Computed values

Crystal	Space group	Functional	Remark	Bulk modulus [GPa]
IrNiCuAl	F-43m	SOGGA11	-	191
AlHfC₂	No. 123	HISS	-	205
Ra2YAsO6	Fm-3m	r²SCAN	-	147
BiIn₄CaSb	No. 8	r²SCAN	doubtful: it relaxed to a cell whose proportions differ from the given one's by over 8%	36
InTl₂Sc₆S₃	No. 12	PBEsol	-	82
BiTiSe₂	No. 187	PBEsol	-	64
AlAu₂Ti	No. 225	PET-OMAD-S (machine-learned potential)	-	143
SnCaSeTe	No. 25	PBEsol	-	41
RuPdNi2Si2	P4mm	MACE-MPA-0 (machine-learned potential)	-	192
ScPtAg	I4mm	PBEsol	-	133
Hf₂SbS	No. 160	MACE-MPA-0 (machine-learned potential)	-	112
CuTiZr	No. 123	HSE06	-	118
AgScSrSe₃	No. 63	SevenNet-0 (machine-learned potential)	-	46
AsFCl2	Cm	r²SCAN+D3(BJ)	doubtful: it relaxed to a cell whose proportions differ from the given one's by over 8%	9
MnOsAl	P4/nmm	r²SCAN	-	259
In₄SbPBi₂	No. 82	LDA	-	48